Calculated properties

a free-standing (110) slab of nonpolar orthorhombic (Pbcn) Hf0.5Zr0.5O2 with 4 cation layers (clean slab, Hf and Zr on alternating planes, indexed to a 5.0 × 5.7 × 5.2 Å bulk cell) was studied in PBEsol on r²SCAN+rVV10 geometries (remark: not checked against measurements), where its surface energy γ (mean of both faces) equals 1.4 J m-2, its ΔE vs. bulk monoclinic (P21/c) equals 578.2 meV per cation, its parent bulk phase energy with the monoclinic (P21/c) bulk set to zero equals 146.6 meV per cation and its size of the vacuum-level shift from one face to the other equals 0.00 eV. a free-standing (101) film of 5 cation layers cut from tetragonal (P42/nmc) ZrO2 (indexed on a 3.6 × 3.6 × 5.2 Å cell, with 3 HCl taken up on each face per 45 Å² cell) was studied in PBEsol on r²SCAN+rVV10 geometries (remark: not checked against measurements), where its surface energy γ (mean of both faces, relative to the crystal and free HCl at 0 K) equals -0.2 J m-2, its energy with respect to the bulk monoclinic (P21/c) phase and isolated HCl at 0 K equals 22.3 meV per cation, its parent bulk phase energy with the monoclinic (P21/c) bulk set to zero equals 78.7 meV per cation and its [E(slab + n HCl) − E(bare slab) − n E(HCl)]/n equals -1.315 eV. a free-standing (011) film of 5 cation layers cut from antipolar orthorhombic (Pbca) HfO2 (indexed on a 10.0 × 5.2 × 5.0 Å cell, bare) was studied in r²SCAN+rVV10 (remark: not checked against measurements; it may have no barrier to the lower form; only metastable), where its surface energy γ (mean of both faces) equals 2.2 J m-2, its ΔE vs. bulk monoclinic (P21/c) equals 1009.9 meV per cation, its energy relative to the most stable structure found for this film equals 16 meV per cation and its size of the vacuum-level shift from one face to the other equals 0.00 eV.